With r2SCAN+rVV10 shifted to the HSE06 gap, we obtain for C19H18FNO (P21, No. 4) a refractive index n in the crystallographic c direction at λ = 589 nm of 1.69, an index of refraction along b at a wavelength of 589 nm of 1.82 and a n(589 nm) for E ⊥ bc of 1.84. With r2SCAN+rVV10, we obtain for Ba2In2PSb2 (P-1, No. 2) a volume-normalized absorption cross section of a small nanosphere in water (400–700 nm) of 17 μm²/μm³ and a volume-normalized absorption cross section of a small nanosphere in water (700–1350 nm) of 6.0 μm²/μm³.